Zn4Ni2La [P4_2/mnm]; r²SCAN; enthalpy of formation: -0.34 eV per atom
BaSrRhAs [Amm2]; r2SCAN+rVV10; enthalpy of formation: -0.85 eV per atom
In6Ni4Y [I-42m]; r²SCAN; enthalpy of formation: -0.34 eV per atom
AuNi6W [P4/mmm]; r²SCAN; enthalpy of formation: 0.00 eV per atom
BiZn6Ag6 [Immm]; r²SCAN; enthalpy of formation: -0.01 eV per atom
TaInRa2O6 [Fm-3m]; r²SCAN; enthalpy of formation: -2.90 eV per atom
SnCu2TlF8 [P-1]; r²SCAN; enthalpy of formation: -2.10 eV per atom
Fe3Mn5Ca2Sr6O24 [P2]; r2SCAN+U; enthalpy of formation: -2.40 eV per atom
InRb3O3 [C2/m]; r²SCAN; enthalpy of formation: -1.52 eV per atom
GaKBr4 [R3c]; r2SCAN+rVV10; enthalpy of formation: -1.35 eV per atom
AuPdF6 [P2_1/c]; r²SCAN; enthalpy of formation: -1.26 eV per atom
Pt2RhSc4 [R-3m]; r²SCAN; enthalpy of formation: -1.14 eV per atom
CmZnPO [R-3m]; r²SCAN; enthalpy of formation: -1.96 eV per atom
LaAgLi2Cl6 [R3]; r²SCAN; enthalpy of formation: -2.02 eV per atom
ordered Ba0.5Sr0.125Ca0.375 [Pmn2_1]; r²SCAN; enthalpy of formation: -0.02 eV per atom
Rh3Ta2Ti [Cmmm]; r²SCAN; enthalpy of formation: -0.59 eV per atom
C32H16CuF12N8Sb2 [P-1]; r2SCAN+rVV10; enthalpy of formation: -0.47 eV per atom
AlNb5As2 [I4/mcm]; r²SCAN; enthalpy of formation: -0.59 eV per atom
ScIn(AsO4)2 [I-4m2]; r²SCAN; enthalpy of formation: -2.02 eV per atom
SrHgBe2F8 [C2/m]; r²SCAN; enthalpy of formation: -3.19 eV per atom
V2CrLi3Se6 [C2/m]; r²SCAN; enthalpy of formation: -1.13 eV per atom
Mn2AsTe [P-6m2]; r²SCAN; enthalpy of formation: -0.40 eV per atom
Bi2EuS4 [Pnma]; r²SCAN; enthalpy of formation: -1.00 eV per atom
RhMn3N antiperovskite; r²SCAN; enthalpy of formation: -0.51 eV per atom